Calculated properties

Formula & Symmetry & System & Method & Surface energy σ [J/m^2] \\
\hline
Nb$_2$C(11$\bar{2}$0) surface & P$\bar{3}$m1, no. 164 & 4.7 Å thin film & PBE & 2.93 \\
HfO$_2$(101) surface & P4$_2$/nmc, no. 137 & 11.7 Å thin film & PBEsol & 1.24 \\